DFT results

Compound, System, Theory, Vertical rise Δz of Mo at 119.91 fs [Å], Vertical rise Δz of Mo at 149.33 fs [Å], Vertical rise Δz of Mo at 188.56 fs [Å]
"initially bare Mo(100), then modified (added F: 10.1 per nm²)", "recoil ejection of Mo from the surface, kick along the outward normal to the Mo atom, which has 9 Mo-Mo and 2 Mo-F bonds to the surface and lies 1.43 Å below the highest atom, 0.79 nm² cell at 0 K, one trajectory after a recoil of 9.609 eV", r2SCAN molecular dynamics, 3.53, 4.03, 4.53